At the PBE0@PBE level, an atomically thin sheet of Bi4 Se3 Te3 shows a calculated bandgap of 1.94 eV.